ZrRhNiGa (space group No. 216) / r2SCAN+rVV10 / density of electronic states g(E) within roughly 0.2 eV on either side of the Fermi level: 0.716 states/eV per atom / ⟨vF⟩: 3.682 10⁵ m/s
LaRu2P2 (space group No. 139) / PET-OMat-S (machine-learned potential) / enthalpy of formation: -1.05 eV atom⁻¹